Computed values

Within LDA, the (100) surface of NiAlNO [P4/nmm] (7.1 Å film) is found to have a density of states within about 0.2 eV of the Fermi level of 0.513 states/eV per atom. Within HSE06, the (110) surface of Sr3Cu2In4 [C2/m] (8.6 Å film) (remark: doubtful: the cells may differ in a second way, such as a distortion that only some of them made, so their differences needn't come from the stated change) is found to have a density of states within about 0.2 eV of the Fermi level of 0.611 states/eV per atom. Within HSE06, the (110) face of Co4RuZr5 [P4/mmm] (9.0 Å thick film) is found to have a density of states within about 0.2 eV of the Fermi level of 0.514 states/eV per atom, a spin polarisation near the Fermi level of 7.14 % and a largest spin moment on one atom of 1.763 μB. The (100) surface of ZnAl [P4/nmm] (9.8 Å film) was studied in HSE06 (remark: doubtful), where its density of states within about 0.2 eV of the Fermi level equals 0.256 states/eV per atom. Within r²SCAN+SOC, LaIr2B2C [I4/mmm] is found to have a density of states within about 0.2 eV of the Fermi level of 0.385 states/eV per atom. Within PBEsol, the (100) face of LaMgY [I4mm] (3.7 Å thick film) is found to have a density of states within about 0.2 eV of the Fermi level of 2.300 states/eV per atom. Within r²SCAN, the (11-20) face of Hf3N [R-3c] (11.0 Å thick film) is found to have a density of states within about 0.2 eV of the Fermi level of 0.715 states/eV per atom. The (010) surface of InAuNiSn [C2/m] (6.2 Å film) was studied in HSE06, where its density of states within about 0.2 eV of the Fermi level equals 0.379 states/eV per atom. The (100) face of CaIrSn3 [I4mm] (4.7 Å thick film) was studied in r²SCAN, where its density of states within about 0.2 eV of the Fermi level equals 0.472 states/eV per atom. Within r²SCAN, the (10-10) face of La2Pd6Zn [P-3m1] (9.9 Å thick film) is found to have a density of states within about 0.2 eV of the Fermi level of 0.340 states/eV per atom. Within AM05, the (10-10) face of MoRh2Ti3 [P-3m1] (11.3 Å thick film) is found to have a density of states within about 0.2 eV of the Fermi level of 0.652 states/eV per atom. Within r²SCAN, a (100) film of Ga2La2Mg (approximately 8 Å thick, indexed in the ordered unit cell, with Al on the outermost Ga sites) is found to have a density of states within about 0.2 eV of the Fermi level of 1.202 states/eV per atom. Heusler DyInPd2 was studied in PBEsol+SOC, where its density of states within about 0.2 eV of the Fermi level equals 2.037 states/eV per atom, its largest spin moment on one atom equals 4.601 μB and its largest orbital moment on one atom, in size equals 3.098 μB. Within r²SCAN, IrNi2Sc4 [R-3m] is found to have a density of states within about 0.2 eV of the Fermi level of 0.444 states/eV per atom. The (100) face of Al8In [I4/mmm] (13.2 Å thick film) was studied in HSE06, where its density of states within about 0.2 eV of the Fermi level equals 0.342 states/eV per atom. The (010) surface of Fe6PdNi5 [Cmmm] (10.6 Å film) was studied in PBEsol, where its density of states within about 0.2 eV of the Fermi level equals 0.870 states/eV per atom, its spin polarisation near the Fermi level equals -55.50 % and its largest spin moment on one atom equals 2.958 μB. A (001) film of DyGeTi (approximately 8 Å thick, with Er on the outermost Dy sites) was studied in r²SCAN, where its density of states within about 0.2 eV of the Fermi level equals 1.971 states/eV per atom, its spin polarisation near the Fermi level equals -88.85 % and its largest spin moment on one atom equals 2.595 μB. Within PBEsol, the (010) surface of PtPd4Bi [C2/m] (8.5 Å film) is found to have a density of states within about 0.2 eV of the Fermi level of 0.968 states/eV per atom. Within r²SCAN+rVV10, a sheet of WVS4 [Cm] (2 layers) is found to have a density of states within about 0.2 eV of the Fermi level of 0.440 states/eV per atom. Within MS-B86bl, the (11-20) face of O4PuSr [R-3m] (7.8 Å thick film) (remark: doubtful) is found to have a density of states within about 0.2 eV of the Fermi level of 0.483 states/eV per atom and a spin polarisation near the Fermi level of 100 %. Within r²SCAN, FePd2Cu [I4/mmm] is found to have a density of states within about 0.2 eV of the Fermi level of 0.406 states/eV per atom, a mean Fermi velocity of 5.335 10⁵ m/s, a spin polarisation near the Fermi level of -47.04 % and a largest spin moment on one atom of 3.422 μB. Within r²SCAN+rVV10, Ni2Si [Fm-3m] is found to have a density of states within about 0.2 eV of the Fermi level of 0.670 states/eV per atom and a mean Fermi velocity of 4.415 10⁵ m/s. The (110) face of CoMnSiV [F-43m] (4.0 Å thick film) was studied in optPBE-vdW (remark: doubtful), where its density of states within about 0.2 eV of the Fermi level equals 0.884 states/eV per atom, its spin polarisation near the Fermi level equals -26.81 % and its largest spin moment on one atom equals 1.070 μB. Within PBEsol, the (001) surface of La4RhIn [C2/c] (11.2 Å film) is found to have a density of states within about 0.2 eV of the Fermi level of 1.180 states/eV per atom. Within HSEsol+SOC, the (110) face of Cu2TaZn3 [P4/mmm] (4.0 Å thick film) (remark: doubtful) is found to have a density of states within about 0.2 eV of the Fermi level of 0.366 states/eV per atom. GeHf2NiSi [C2/m] was studied in r²SCAN+rVV10, where its density of states within about 0.2 eV of the Fermi level equals 0.497 states/eV per atom. The (11-20) face of Ni3Pt [R-3m] (3.9 Å thick film) was studied in PBEsol+SOC, where its density of states within about 0.2 eV of the Fermi level equals 1.764 states/eV per atom, its largest spin moment on one atom equals 0.819 μB and its largest orbital moment on one atom, in size equals 0.094 μB. The (100) face of Cr3Pd7 [C2/m] (13.5 Å thick film) was studied in r²SCAN+rVV10 (remark: not the ground state), where its density of states within about 0.2 eV of the Fermi level equals 0.979 states/eV per atom, its spin polarisation near the Fermi level equals 60.21 % and its largest spin moment on one atom equals 3.740 μB. Within LDA, the (111) face of La6NiSn2 [Fm-3m] (17.6 Å thick film) is found to have a density of states within about 0.2 eV of the Fermi level of 1.135 states/eV per atom. Within r²SCAN+D3(BJ)+SOC, the (111) face of CSb2Ti6 [Fm-3m] (19.1 Å thick film) is found to have a density of states within about 0.2 eV of the Fermi level of 0.957 states/eV per atom. The (110) face of Au4Cu5Zn [C2/m] (11.2 Å thick film) was studied in r²SCAN+SOC, where its density of states within about 0.2 eV of the Fermi level equals 0.314 states/eV per atom. Within PBEsol, the (10-10) face of Al3Cu3Ni2 [P-62m] (5.6 Å thick film) is found to have a density of states within about 0.2 eV of the Fermi level of 0.605 states/eV per atom.